BeZnS₂ in P4̄m2 by TPSS (remark: doubtful: it includes the strain energy of another functional's geometry) => mixing enthalpy with respect to F4̄3m BeS and F4̄3m ZnS 33.14 meV/atom